DFT results

rSCAN gives TiGaN2 (P4/mmm) (remark: doubtful: the cell and its end members may not have kept one structure) an energy relative to the composition-weighted average of GaN and TiN in their Fm-3m forms of 159.0 meV per atom.